Computed values

Formula  Space group  Theory  Conduction-band effective mass [mₑ]
ordered GaSe0.5S0.5  #10  PBEsol  0.36